First-principles data

Compound; Space group; Functional; Result
Br12 Os1 Se2; C2/m; r2SCAN+rVV10; "electric field gradient Vzz at Se -13.1 ×10²¹ V/m²; EFG asymmetry parameter η at the Se site 0.07"
Br6 Cr1 Tl3; P2₁/c; r2SCAN+U+rVV10; "electric field gradient Vzz at Cr -0.22 ×10²¹ V/m²; EFG asymmetry parameter η at the Cr site 0.44; modulus of the chromium nuclear quadrupole coupling e²Qq/h 0.805 MHz; highest-frequency Cr NQR line 0.415 MHz"
Ca1 Eu1 In4 Rh2; Amm2; r2SCAN; "electric field gradient Vzz at Ca -3.05 ×10²¹ V/m²; EFG asymmetry parameter η at the Ca site 0.87; modulus of the calcium nuclear quadrupole coupling e²Qq/h 3.01 MHz; highest-frequency Ca NQR line 0.593 MHz; electric field gradient Vzz at Eu 9.64 ×10²¹ V/m²; EFG asymmetry parameter η at the Eu site 0.69"
Ca1 Mo6 S8; R3̄; r2SCAN; "electric field gradient Vzz at Ca -4.17 ×10²¹ V/m²; EFG asymmetry parameter η at the Ca site 0.00; modulus of the calcium nuclear quadrupole coupling e²Qq/h 4.11 MHz; highest-frequency Ca NQR line 0.882 MHz; electric field gradient Vzz at Mo -2.92 ×10²¹ V/m²; EFG asymmetry parameter η at the Mo site 0.96"
Br8 Hg1 Li3 Na3; R3̄m; r2SCAN+rVV10; "electric field gradient Vzz at Na -0.163 ×10²¹ V/m²; EFG asymmetry parameter η at the Na site 0.89; modulus of the sodium nuclear quadrupole coupling e²Qq/h 0.410 MHz; highest-frequency Na NQR line 0.230 MHz; electric field gradient Vzz at Li -0.008 ×10²¹ V/m²; EFG asymmetry parameter η at the Li site 0.04"
YBiPuO2; I4mm; r2SCAN; "electric field gradient Vzz at O -0.58 ×10²¹ V/m²; EFG asymmetry parameter η at the O site 0.69; modulus of the oxygen nuclear quadrupole coupling e²Qq/h 0.361 MHz; highest-frequency O NQR line 0.101 MHz"
Pt2 Sb1 Sn1; P6̄m2; r2SCAN; "electric field gradient Vzz at Sn 6.59 ×10²¹ V/m²; EFG asymmetry parameter η at the Sn site 0.00; electric field gradient Vzz at Sb 3.16 ×10²¹ V/m²; EFG asymmetry parameter η at the Sb site 0.00; modulus of the antimony nuclear quadrupole coupling e²Qq/h 41.6 MHz; highest-frequency Sb NQR line 12.5 MHz"
Cu4 Ge2 Y1; Cmmm; r2SCAN; "electric field gradient Vzz at Y 0.79 ×10²¹ V/m²; EFG asymmetry parameter η at the Y site 0.88; electric field gradient Vzz at Ge 9.17 ×10²¹ V/m²; EFG asymmetry parameter η at the Ge site 0.01; modulus of the germanium nuclear quadrupole coupling e²Qq/h 43.5 MHz; highest-frequency Ge NQR line 7.25 MHz"
Hf2 Sc4 Zr1; Immm; r2SCAN; "electric field gradient Vzz at Hf -15.2 ×10²¹ V/m²; EFG asymmetry parameter η at the Hf site 0.41; modulus of the hafnium nuclear quadrupole coupling e²Qq/h 1238 MHz; highest-frequency Hf NQR line 261 MHz; electric field gradient Vzz at Zr -5.89 ×10²¹ V/m²; EFG asymmetry parameter η at the Zr site 0.92"
Co1 Mo1 Ni1; Imm2; r2SCAN; "electric field gradient Vzz at Mo -0.43 ×10²¹ V/m²; EFG asymmetry parameter η at the Mo site 0.52; modulus of the molybdenum nuclear quadrupole coupling e²Qq/h 0.229 MHz; highest-frequency Mo NQR line 0.066 MHz; electric field gradient Vzz at Co -5.74 ×10²¹ V/m²; EFG asymmetry parameter η at the Co site 0.28"
Rb2AgHgBr5; Cmc21; r2SCAN+rVV10; "electric field gradient Vzz at Ag 7.04 ×10²¹ V/m²; EFG asymmetry parameter η at the Ag site 0.40"
Br2 F6 K3 Os1; C2/m; r2SCAN; "electric field gradient Vzz at Br 5.83 ×10²¹ V/m²; EFG asymmetry parameter η at the Br site 0.33; modulus of the bromine nuclear quadrupole coupling e²Qq/h 43.6 MHz; highest-frequency Br NQR line 22.2 MHz"
La6P2SeS3; C2/m; r2SCAN+rVV10; "electric field gradient Vzz at P 0.34 ×10²¹ V/m²; EFG asymmetry parameter η at the P site 0.39; electric field gradient Vzz at Se -1.02 ×10²¹ V/m²; EFG asymmetry parameter η at the Se site 0.95"
Ge1 S4 Te4 V4; F4̄3m; r2SCAN; "electric field gradient Vzz at Ge 0.148 ×10²¹ V/m²; EFG asymmetry parameter η at the Ge site 0.00; modulus of the germanium nuclear quadrupole coupling e²Qq/h 0.700 MHz; highest-frequency Ge NQR line 0.117 MHz; electric field gradient Vzz at V -2.28 ×10²¹ V/m²; EFG asymmetry parameter η at the V site 0.29"
La1 Si3; Cmcm; r2SCAN; "electric field gradient Vzz at La 3.90 ×10²¹ V/m²; EFG asymmetry parameter η at the La site 0.24; modulus of the lanthanum nuclear quadrupole coupling e²Qq/h 19.4 MHz; highest-frequency La NQR line 4.14 MHz"
Ca6 In1 Zn1; I4/mmm; r2SCAN; "electric field gradient Vzz at Zn -1.48 ×10²¹ V/m²; EFG asymmetry parameter η at the Zn site 0.00; modulus of the zinc nuclear quadrupole coupling e²Qq/h 4.37 MHz; highest-frequency Zn NQR line 1.31 MHz; electric field gradient Vzz at In 2.64 ×10²¹ V/m²; EFG asymmetry parameter η at the In site 0.00"